Crystal & Symmetry & Method & Remark & net spin moment [μB per atom] \\
\hline
Ti8CN3 & C2/m & r²SCAN & the magnetic order is undecided & 0.19 \\
Cd1 Hg1 Se1 Te1 & #160 & HSE06+D3 & - & 0.00 \\
Nd2Ni2Cd & P4/mbm & r²SCAN & 4f moments left out & 0.00 \\
chalcopyrite lithium gallium telluride & - & r²SCAN+rVV10 & - & 0.00 \\
O1 Pr1 Sb1 Zn1 & #129 & r²SCAN & 4f moments left out & 0.00 \\
Sr3Ni4Zn4 & Immm & r²SCAN & - & 0.00 \\
Mo4 W3 & #139 & r²SCAN & - & 0.00 \\
Rh3 Y1 & #194 & r²SCAN & - & 0.00 \\
In4 Se8 Sn1 & #160 & r²SCAN+rVV10 & - & 0.00 \\
Na4 Ni1 O4 & #2 & r²SCAN+U & - & 0.00 \\
MgAu2Ga2 & P63/mmc & r²SCAN & - & 0.00 \\
Ba2 O9 Ti5 & #123 & r²SCAN+rVV10 & the magnetic order is undecided & 0.02 \\